Simulation summary

Crystal & Symmetry & Functional & Result \\
\hline
2H beta-copper thiocyanate & - & DFT-r2SCAN & distance to the next valence band 0.00 eV \\
Fr2NpF6 & P-3m1 & DFT-r2SCAN & electron density of states mass 23 m_e; effective density of conduction states at 300 K 2.8e+21 per cm³; distance to the next conduction band of its spin 0.19 eV; hole density of states mass 29 m_e; effective density of valence states at 300 K 3.9e+21 per cm³; distance to the next valence band of its spin 0.05 eV \\
Ga7 In2 & P-31m & DFT-r2SCAN & states at the Fermi level per eV per atom of its element (In 5s) 0.087; states at the Fermi level per eV per atom of its element (In 5p) 0.24; states at the Fermi level per eV per atom of its element (Ga 4s) 0.082; states at the Fermi level per eV per atom of its element (Ga 4p) 0.28 \\
Al1 B2 Li1 O5 & C2/c & r2SCAN shifted to the HSE06 gap & refractive index at long wavelengths 1.52; electronic permittivity 2.31; refractive index at 589 nm 1.53; birefringence at long wavelengths 0.065; birefringence at 589 nm 0.067; Abbe number 78 \\
Cl6 Pu2 Sc1 & C2/m & r2SCAN+rVV10 & theoretical band gap 0.0 eV \\
Zr5NbC6 & C2/m & DFT-r2SCAN & unscreened plasma energy of free electrons 4.35 eV; least unscreened plasma energy over polarisations 4.24 eV; lowest plasmon 16.31 eV; sunlight absorbed by an opaque piece 55 %; daylight through a 10 nm film 32 %; width of hyperbolic range 0.00 eV \\
Li3 Sn2 & P21/m & DFT-r2SCAN & reflectance (450 nm) 58 %; reflectance (550 nm) 62 %; reflectance (633 nm) 61 %; reflectance (650 nm) 61 % \\
Ag5 Se4 Sr1 & Immm & DFT-r2SCAN & resistivity times mean free path along worst axis 102 ×10⁻¹⁶ Ω m² \\
Cd1 Cl6 Cs2 Zn1 & Fm-3m & r2SCAN+rVV10 & electrons per atom (filled shells, Cl 3p) 5.7; band centre from the valence band top (filled shells, Cl 3p) -1.23 eV \\
Ag3 Mg2 Sr1 & P6/mmm & DFT-r2SCAN & absorption of a small sphere in water (400 to 700 nm) 39 μm²/μm³; absorption of a small sphere in water (700 to 1350 nm) 1.8 μm²/μm³ \\
F4 Hg2 Pd1 & Immm & DFT-HSE06 & theoretical band gap 2.9 eV \\
AgNiSe2 & R-3m & r2SCAN with spin–orbit coupling & orbital moments (spins along c, Ni) 0.045 μB; orbital moments (spins along a, Ni) 0.048 μB \\